Calculated properties

| formula | symmetry | system | method | remark | result |
|---|---|---|---|---|---|
| bare, unpassivated (100) TiN | - | Hf atom (in Cl3Hf; bonded to 3 Cl, and to N of the surface) of the adsorbed product of the step HfCl4 → HfCl3* + Cl*, adsorbed at a surface density of 0.86 × 10¹⁴ per cm² | PBEsol ΔSCF on r2SCAN+rVV10 geometries | its lab check passed, but had no case like this; the program warned about the relaxation's electronic state; its calibration, in a metal, may not carry over; the product may have lower forms; less sure for a transition metal in a compound | binding energy of the Hf 4f7/2 photoemission line (zero at the Fermi level, calibrated using one measured line) 15.72 eV |
| pair of neutral Cr and Te atoms in vacuum | - | b = 0 trajectory on the lowest electronic state found, as a function of relative translational energy | scalar-relativistic LDA | not checked against measurements | r_min(E = 1 eV) 1.844 Å; r_min(E = 3 eV) 1.769 Å; r_min(E = 10 eV) 1.609 Å; r_min(E = 30 eV) 1.394 Å; r_min(E = 100 eV) 1.118 Å; r_min(E = 300 eV) 0.860 Å |
| alpha-aluminum(III) oxide | - | hydrogen–carbon complex (Hᵢ–C(O)), most stable configuration of each charge state | HSE06 | not checked against measurements | ΔE_form at ε_vol = -1.5% (hydrostatic), q = +1, EF at VBM 175 meV; ΔE_form at ε_vol = +1.5% (hydrostatic), q = +1, EF at VBM -175 meV; formation enthalpy change of the defect in charge state +1 with -2% equibiaxial strain in the (001) plane, Fermi energy at the valence-band edge 467 meV; formation enthalpy change of the defect in charge state +1 with +2% equibiaxial strain in the (001) plane, Fermi energy at the valence-band edge -264 meV; E_form(ε = -1%) − E_form(ε = 0), uniaxial σ ∥ [100], q = +1, EF = EV, lowest-energy orientation 66 meV; E_form(ε = +1%) − E_form(ε = 0), uniaxial σ ∥ [100], q = +1, EF = EV, lowest-energy orientation -66 meV |
| beta-Si3N4 | P63/m | interstitial Ti, charge 0, spin 1, about Ci symmetry, nucleus: Ti with 6 N at 2.44 to 2.46 Å and 6 Si at 2.71 to 2.81 Å, part of the defect and with the most spin | r2SCAN on HSE06 geometries | this charge is never the stable one | atomic spin population (Voronoi partitioning) 1.621 electrons |
| reaction Si2H6* + Br* → SiH3SiH2* + HBr* on Si-terminated C54-TiSi2(111) precovered with 8.8 Br per nm² | - | A = 1.36 nm² | rev-vdW-DF2 | this method missed its lab check on clean surfaces' barriers; the surface itself rearranges; the layer has a lower arrangement that the search missed; the barrier may be too high, as the path starts above the reactants' lowest state; the layer rearranges into a lower form than its reference; the search may have missed a lower arrangement of the layer; may include a further rebuilding of the surface; the layer is metastable | Ea relative to separately adsorbed reactants 2.14 eV |
| oxygen vacancy (V_O) close to the interface between amorphous ZrO₂ and amorphous Al₂O₃ | - | interface 1, depth 5.4 Å into a-ZrO₂, 3 zirconium neighbors | HSE06 | one site in one model; shallow levels aren't counted; a lower structure may be missing | stable charge state at the VBM of amorphous ZrO₂ 2 e; q at EF = E_CBM of amorphous ZrO₂ 0.00 e |
| hydrogen-passivated Si(100)-2×1 surface with one hydrogen atom on each dimer atom | - | etch step (*Si)2(*SiH)SiCl + H2O(g) → (*Si)2SiCl(OH) + *SiH2 (H2O breaking the Si-Si dimer bond), in-plane cell area of 1.18 nm² | r2SCAN+rVV10 | - | bond length d_Si–O in the product for the bond formed in the reaction 1.65 Å; bond length d_Si–H in the product for the bond formed in the reaction 1.48 Å |
| cluster of 6 W atoms on Ag(111) | - | lowest-energy non-flat-lying structure | r2SCAN+rVV10 | - | minimum intra-cluster W-W bond length 2.38 Å; shortest bond length to surface Ag 2.71 Å; overall charge state of the cluster from Bader charge analysis 1.07 e; net spin magnetisation of the cluster by Hirshfeld partitioning 0.8 μB; cluster–support adhesion energy, E_adh (gas-phase cluster fixed in the adsorbed geometry as reference, positive for binding) 8.09 eV |